Computed values

interstitially incorporated C close to where the SiO2 film meets the 4H-SiC(11-20) substrate, in a-SiO2, 2.2 Å from interface 1, bonded to 1 O + 1 Si for q = +2 and 1 O + 2 Si for q = -2 by TASK (remark: one site in one model; includes a wider rearrangement of the stack; the same calculation in HSE06 missed its lab check) -> position of the +1/0 charge transition level relative to the valence-band maximum of 4H-SiC 0.14 eV